compound, symmetry, method, remark, enthalpy of mixing ΔH_mix from the C2/m end members HfSn3O8 and HfGe3O8 [meV/atom]
SnHfGe2O8, "P-1, No. 2", WC, doubtful: it includes the strain energy of another functional's geometry, 6.827